Calculated properties

When Rh substituting for Hf (RhHf) in m-HfO2 (charge -3, atom: Hf with 7 O at 2.06 to 2.31 Å and 1 Rh at 2.70 Å, 2.7 Å from the defect) is calculated with DFT (r2SCAN), the ground-state q_Bader(Hf) is 2.56 e and the Δq_Bader(Hf) relative to the pristine bulk is -0.09 e.